DFT results

r2SCAN+rVV10 run on Ag(001) on ZrC(110) (rock salt structure) finished: work of separation (WoS) = 2.03 J/m^2, work of adhesion (capped at twice the metal surface energy) = 2.03 J/m^2, angle of contact = 56 °, separation between the metal and substrate slabs = 1.55 Å
r2SCAN+rVV10 with HSE06 band edges run on LiBr (100)/BiOF (001) junction (remark: this method missed its lab check) finished: conduction band discontinuity ΔEc (positive if higher in LiBr) = 3.47 eV
r²SCAN run on Cs5Au2Po (I4/mcm), 197Au Mössbauer parameters finished: quadrupolar splitting for Au = -1.41 mm/s, gold electric field gradient (Vzz) = -12.3 ×10²¹ V/m², gold electric field gradient (EFG) asymmetry parameter = 0.70
r²SCAN run on KAu(IO3)4 (P1) finished: gold electric field gradient (Vzz) = 13.6 ×10²¹ V/m², gold electric field gradient (EFG) asymmetry parameter = 0.18